Calculated properties

TiCuAl2 (space group P4/mmm) by r2SCAN meta-GGA → (ρλ)_max (worst transport axis) 16.8 ×10⁻¹⁶ Ω m²
MgCr2O2(PO4)2 (space group Fddd) by r2SCAN+U → (ρλ)_max (worst transport axis) 107 ×10⁻¹⁶ Ω m², spin polarization of the current 100 %
ScRuRhSi2 (space group I-4m2) by r2SCAN meta-GGA → (ρλ)_max (worst transport axis) 16.8 ×10⁻¹⁶ Ω m²
In2GaSn3 (space group Cmmm) by r2SCAN meta-GGA → (ρλ)_max (worst transport axis) 11.0 ×10⁻¹⁶ Ω m²
Ba3Ni3Ga8 (space group Immm) by r2SCAN meta-GGA → (ρλ)_max (worst transport axis) 32.7 ×10⁻¹⁶ Ω m²
VPd4Pt3 (space group Immm) by r2SCAN meta-GGA → (ρλ)_max (worst transport axis) 18.9 ×10⁻¹⁶ Ω m²
Ta7P4 (space group C2/m) by r2SCAN meta-GGA → (ρλ)_max (worst transport axis) 24.9 ×10⁻¹⁶ Ω m²
La8CoPt2 (space group C2/m) by r2SCAN meta-GGA → (ρλ)_max (worst transport axis) 37.5 ×10⁻¹⁶ Ω m², spin polarization of the current 17 %
VNiRh2 (space group P4/mmm) by r2SCAN meta-GGA → (ρλ)_max (worst transport axis) 15.1 ×10⁻¹⁶ Ω m², spin polarization of the current -38 %
Li8Sm7Ge10 (space group Cmmm) by r2SCAN meta-GGA → (ρλ)_max (worst transport axis) 148 ×10⁻¹⁶ Ω m²
BaAg2Al6 (space group P4/mmm) by r2SCAN meta-GGA → (ρλ)_max (worst transport axis) 31.7 ×10⁻¹⁶ Ω m²
Y3Ni8Ir (space group R-3m) by r2SCAN meta-GGA → (ρλ)_max (worst transport axis) 18.3 ×10⁻¹⁶ Ω m², spin polarization of the current 0.0 %
La3Ni2Pt7 (space group R-3m) by r2SCAN meta-GGA → (ρλ)_max (worst transport axis) 24.2 ×10⁻¹⁶ Ω m², spin polarization of the current 1 %
V2NiRh9 (space group P4/mmm) by r2SCAN meta-GGA → (ρλ)_max (worst transport axis) 13.1 ×10⁻¹⁶ Ω m²
CaPdPt2B (space group P4/mmm) by r2SCAN meta-GGA → (ρλ)_max (worst transport axis) 17.5 ×10⁻¹⁶ Ω m²
Sc6Pd2Si (space group P-62m) by r2SCAN meta-GGA → (ρλ)_max (worst transport axis) 64.2 ×10⁻¹⁶ Ω m²